First-principles data

Within PBEsol, the (112̄0) SrAuAs surface (P6̄m2) (8.8-Å-thick slab) is found to have a density of states within about 0.2 eV of the Fermi level of 0.130 states/eV per atom.